DFT results

cubic perovskite LaAlO3 (+2% biaxial strain in the (111) plane) was studied in DFT-PBEsol, where its electron effective mass equals 0.56 m_e.
Within GFN1-xTB (tight binding), Ga3AlP4 (Amm2, orthorhombic) (+1.5% biaxial strain in the (001) plane) is found to have an energy relative to the unstrained cell of 3.146 meV/atom and a mean in-plane stress, positive in tension of 1.502 GPa.
Within PBE+D3(BJ), cinnabar (HgS) (P3221, trigonal) (-1% biaxial strain in the (0001) plane) is found to have a computed band gap of 1.16 eV. Measurements on unstrained HgS (hexagonal, P3121) find a band gap of 2.0 eV (300 K).
Pb3SnTi2O9 (Pmm2, orthorhombic) was studied in r2SCAN0, where its computed smallest direct gap equals 4.210 eV.
TiWC (P3m1, trigonal) was studied in RPBE, where its volume equals 12.8 Å³/atom.
Within DFT-PBE, Hg2ZnSe3 (C2) is found to have a density of 7.146 g/cm³, a mean distance to the nearest neighbour of 2.512 Å, a lattice constant a of 6.830 Å, a lattice constant b of 4.874 Å, a lattice constant c of 9.868 Å and a β of the conventional cell of 95.66 °.
Within MACE-MPA-0 (machine-learned potential), NbMoN2 (P-6m2, hexagonal) (remark: without LO-TO splitting) is found to have a highest zone-center phonon of 566 cm-1.
Zn2GeSiN4 (P21) (+1% biaxial strain in the (001) plane) was studied in PET-MAD-S 1.6 (machine-learned potential), where its volume equals 10.9 Å³/atom.
Ba2FeNbO6 (Pmm2, orthorhombic) was studied in DFT-PBEsol (remark: doubtful: it includes the strain energy of another functional's geometry), where its formation energy equals -2.59 eV/atom.
Within DFT-PBEsol, BaBSiH (P3m1, trigonal) is found to have a volume of 15.6 Å³/atom.
Within DFT-PBEsol, B4Al2Sb2PN3 (Pm, monoclinic) is found to have a formation energy of -0.17 eV/atom.
Within PET-OMat-S (machine-learned potential), W2GeSi3 (Amm2, orthorhombic) (+0.8% biaxial strain in the (001) plane) is found to have an energy relative to the unstrained cell of 2.327 meV/atom and a mean in-plane stress, positive in tension of 3.288 GPa.
PbSnS2 (Cm) (-4.5% biaxial strain in the (010) plane) was studied in DFT-PBEsol, where its energy relative to the unstrained cell equals 37.67 meV/atom and its mean in-plane stress, positive in tension equals -5.665 GPa.
Zn4Te3S (P-43m, cubic) (-2.4% biaxial strain in the (001) plane, other dimensions held) was studied in DFT-PBEsol, where its lowest optical phonon at the zone centre (negative if imaginary) equals 50.22 cm⁻¹.
Co6TiSiGe5 (P6mm, hexagonal) (+0.75% uniaxial strain along [0001]) was studied in SevenNet-l3i5 (machine-learned potential), where its energy relative to the unstrained cell equals 0.656 meV/atom and its uniaxial stress, positive in tension equals 2.176 GPa.
Within RPBE, CuCdS2 (P-4m2, tetragonal) (at 2 GPa) is found to have a density of states within about 0.2 eV of the Fermi level of 0.825 states/eV per atom and a mean Fermi velocity of 2.800 10⁵ m/s.